Computed values

- BiCsMg2Te (Pnma, No. 62): HSE06+D3 E_form -0.82 eV/atom
- CuN3W2 (P-3m1, No. 164): r²SCAN E_form -0.34 eV/atom
- Li3NbS8Zn4 (P2, No. 3): r²SCAN E_form -1.08 eV/atom
- Ga3BO6 (Pnma): r2SCANh E_form -2.22 eV/atom